Calculated properties

[r2SCAN-D4//ωB97X-D3(BJ)] formation of the BH₂⁺/CF₃⁻ ion pair in electron collisions with free BH₂(CF₃) molecules (remark: not checked against measurements): thermochemical threshold Eth(0 K) = 11.12 eV
[HSE06 on r2SCAN geometries] In-Ga-Zn oxide (amorphous, 2:1:1 metal atomic ratio), In atom (bonded to 5 O at 2.04 to 2.33 Å), quenched, defect-free, sample ID 4 (remark: such values missed their lab check, which had only other elements; a learned potential made the glass): ¹¹⁵In NQCC (C_Q) = 211 MHz